First-principles data

compound, space group, case, measured, method, net magnetic moment μ [μ_B/atom]
CrAu2, I4/mmm, +2.4% uniaxial strain along [001], -, LDA, 0.00
NpAsS, P4/nmm, +1% biaxial strain in the (001) plane, -, GGA-PBEsol, 1.20
B2 CoFe, -, "(110) in-plane biaxial strain of +4.5%, no out-of-plane cell relaxation", "unstrained CoFe (ordered CsCl type, Pm-3m): saturation moment per atom = 2.5 μB (298 K, atomically ordered, approximate value)", HSE, 2.50
Co₂PdFe₂, #12, -, -, optPBE-vdW, 1.80